non-crystalline In–Ga–Zn oxide with [In]:[Ga]:[Zn] = 1:1:2, In atom (bonded to 5 O; 3.14 Å from the defect) at an O vacancy holding one H (charge +1; as H on metal; the missing O was bonded to 2 In and 2 Zn; nearest metals Zn at 1.8 Å, In at 2.1 Å, In at 2.3 Å, Zn at 2.5 Å and In at 3.1 Å) | r2SCAN meta-GGA (remark: such values missed their lab check, which had only other elements; a learned potential made the glass) | quadrupole coupling C_Q of ¹¹⁵In -187 MHz | field-gradient asymmetry η 0.49
orthorhombic Hf0.5Zr0.5O2 slab between the (111) surfaces of two TiN electrodes, model's only Hf atom bonded to five O and two Ti in the orthorhombic Hf0.5Zr0.5O2 in a stack | PBEsol on r²SCAN geometries (remark: atoms' shifts narrowly missed their lab check; one small model of the interface; the stack's own moments are left out; the shift's zero is unsure by a few tenths of an eV; the frozen core made Hf's shifts 21% too large in test molecules) | initial-state Hf 4f binding-energy shift (relative to the mean line 3 to 5.5 Å from the metal in the orthorhombic Hf0.5Zr0.5O2) -0.14 eV